Simulation summary

- (0001)-oriented β-Si$_{3}$N$_{4}$ with surface concentrations of 6.0 × 10¹⁴ NH$_{2}$/cm² and 6.0 × 10¹⁴ NH/cm², N atom (in Cl3H3MoN2; bonded to H, N and Mo) of the adsorbed product of the step N-MoCl4* + N2H4 → N-MoCl3(NHNH2)* + HCl (earlier: MoCl5 binds at N-H and loses Cl as HCl), coverage 0.67 × 10¹⁴ cm⁻²: r2SCAN+rVV10 (remark: the product may have lower forms) interatomic distance between bonded N and H atoms 1.01 Å, bond distance R(N–N) 1.42 Å, interatomic distance between bonded N and Mo atoms 1.95 Å, z coordinate relative to the highest non-hydrogen atom of the slab without adsorbate 2.4 Å
- (101) face of alpha-cristobalite (SiO$_{2}$) bearing 4.9 NH$_{2}$ groups per square nanometer, surface N atom (bonded to H and Si, and to Hf of the adsorbate; 0.4 Å below the adsorbate-free surface's top heavy atom) beside the adsorbed product of the step N-H* + HfCl4 → N-HfCl3* + HCl, coverage 0.61 × 10¹⁴ cm⁻²: r2SCAN+rVV10 (remark: one of several forms of this termination; the surface is metastable, as it has a lower form; the product may have lower forms) interatomic distance between bonded N and H atoms 1.02 Å, interatomic distance between bonded N and Si atoms 1.70 Å, surface–adsorbate N–Hf bond length 2.06 Å